DFT results

Crystal; Case; Method; Remark; Total spin population on the Ag atoms [electrons]; Total spin population on the H atoms [electrons]; Total spin population on the Si atoms [electrons]
c-silicon; complex of a silver substitutional and a hydrogen interstitial defect (Ag_Si–H_i), charge state 0, S = 1, approximately C_3v symmetry; r2SCAN on HSE06 geometries; not fully relaxed; 0.25; 0.04; 1.72